First-principles data

A neutral vacancy on the selenium sublattice (site 3 of 5) in Hf₃SSe₅ (space group P3m1, trigonal) (63-atom supercell, referenced to the pure elements) was studied in PBE+D3(BJ) (remark: doubtful), where its ΔE_f equals 3.40 eV.
Within PET-OMat-S (machine-learned potential), neutral interstitial nitrogen in CdGeNAs (space group P3m1, trigonal) (36-atom supercell, referenced to the pure elements) is found to have a ΔE_f of 1.33 eV.
Within GGA-PBEsol, neutral yttrium on the aluminum site in YAlO₃ (space group R32, rhombohedral) (40-atom supercell, referenced to the pure elements) is found to have a ΔE_f of -1.57 eV.
Within SevenNet-0 (machine-learned potential), neutral silicon on the carbon site (site 2 of 5) in SnSi₄C₅ (space group R3m, rhombohedral) (40-atom supercell, referenced to the pure elements) is found to have a ΔE_f of 2.23 eV.
A neutral vacancy on the oxygen sublattice (next to 3 Al) in InAl₃O₆ (space group Cm, monoclinic) (30-atom supercell, referenced to the pure elements) was studied in GGA-PBEsol, where its ΔE_f equals 6.66 eV.
A neutral vacancy on the lanthanum sublattice in hexagonal La₂O₃ (space group P3̄m1, trigonal) (+1% biaxial (0001) strain, 30-atom supercell, O-rich conditions) was studied in GGA-PBE, where its ΔE_f equals 3.39 eV.
Within r²SCAN, a neutral C interstitial in Au (space group Fm-3m) (27-atom cell, from the pure elements) (remark: doubtful: it includes the strain energy of another functional's geometry) is found to have a ΔE_f of 4.91 eV.
Within PET-OMAD-S+D3(BJ) (machine-learned potential), neutral gallium on the copper site in chalcopyrite CuGaSe₂ (space group I4̄2d, tetragonal) (32-atom supercell, referenced to the pure elements) is found to have a ΔE_f of 1.21 eV.
A neutral vacancy on the silicon sublattice (next to 6 Co, 1 Ni and 6 Si) in Co₃NiSi₄ (space group R3, rhombohedral) (32-atom supercell, referenced to the pure elements) was studied in r²SCAN, where its ΔE_f equals 1.32 eV.
Within GGA-PBE, a neutral Li interstitial in Sn5SiGe6 (space group P31m) (36-atom cell, from the pure elements) is found to have a ΔE_f of -0.26 eV.
A neutral vacancy on the molybdenum sublattice in A15 Mo₃Os (space group Pm3̄n, cubic) (Os-rich case, periodic cell with 32 atoms) was studied in r2SCAN+D3(BJ)-ATM, where its ΔE_f equals 2.62 eV.
A neutral Cd-on-Zn antisite (site 2 of 2) in CdZnO2 (space group P3m1) (32-atom cell, from the pure elements) was studied in GGA-PBEsol, where its ΔE_f equals 0.89 eV.